vdW-DF-cx+U gives LiFeTi<sub>2</sub>O<sub>6</sub> [R3] (remark: not the ground state) a magnetic moment per atom of 0.50 μ_B/atom.
DFT (PBEsol) gives manganese copper nitride (Mn<sub>3</sub>CuN) [P-4m2] a magnetic moment per atom of 0.00 μ_B/atom.
r2SCAN meta-GGA gives Sr2MnO2Cl2 [I4/mmm] (+0.8% uniaxial strain along [001]) a magnetic moment per atom of 0.71 μ_B/atom.
OFR2 gives TiAgSn [F-43m] (remark: not the ground state) a magnetic moment per atom of 0.27 μ_B/atom.
vdW-DF-cx+U gives Ba2ScRuO6 [R-3m] (on the lattice of Ba2LaRuO6) a magnetic moment per atom of 0.30 μ_B/atom.
r2SCAN meta-GGA gives CaVMnP<sub>2</sub> [I-4m2] (remark: doubtful: it relaxed to a cell whose proportions differ from the given one's by over 8%) a magnetic moment per atom of 0.39 μ_B/atom.
r2SCAN meta-GGA gives Rh<sub>3</sub>CoGa<sub>2</sub> [P-3m1] a magnetic moment per atom of 0.44 μ_B/atom.
In experiments on BiFeO3 (perovskite), the saturation moment per atom is 0.01 μB (in a saturating field, 5 K, weak ferromagnetism of canted antiferromagnet, epitaxial film, SQUID magnetometry). HSE06 hybrid DFT gives bismuth iron oxide (BiFeO<sub>3</sub>) [R-3c] a magnetic moment per atom of 1.00 μ_B/atom.
PBEsol+SOC predicts that Mn<sub>5</sub>Fe<sub>3</sub> [R32] has a magnetic moment per atom of 1.34 μ_B/atom.
vdW-DF-cx predicts that PbRhF<sub>6</sub> [R-3] has a magnetic moment per atom of 0.11 μ_B/atom.
AM05 gives TiNiCo<sub>5</sub> [P4/mmm] a magnetic moment per atom of 1.08 μ_B/atom.
LDA+SOC predicts that ReTiMoS6 [P3m1] has a magnetic moment per atom of 0.00 μ_B/atom.